With LDA on r2SCAN+rVV10 geometries, we obtain for a short-circuited TaN(111)/Hf<sub>0.5</sub>Zr<sub>0.5</sub>O<sub>2</sub>(001)/TaN(111) capacitor with a polar Pca2_1 film and Ta-terminated electrodes (8 cation planes thick, ordered alloy, rock-salt TaN strained to fit the film, abrupt single-domain model, polarization counted from cubic fluorite, with 1 O added for each outermost cation at its top interface, polarized away from the top interface) (remark: not checked against measurements; an electrode reconstructed in the reference capacitor; includes any change in the interface's reconstruction) an uncorrected oxygen incorporation energy at the stoichiometric interface with respect to O<sub>2</sub> at 0 K of -5.35 eV per O added.
Calculations on an In atom (bonded to 5 O; 2.73 Å from the defect) at an O vacancy holding two H (charge +2; as one H on metal and a hydroxyl; the missing O was bonded to 3 In; nearest metals In at 2.2 Å, In at 2.3 Å, In at 2.4 Å, In at 3.2 Å and In at 3.2 Å) in am-In<sub>2</sub>O<sub>3</sub> with r²SCAN (remark: not checked against measurements; a learned potential made the glass; without the cell's charged background, about 0.2 eV higher per unit of positive charge; with the core hole its sign may differ) yield an initial-state In 1s core-level binding energy shift relative to the In average in the defect-free film of -0.10 eV and an initial-state ΔBE(In 1s) vs. the same atom without the defect of 0.34 eV.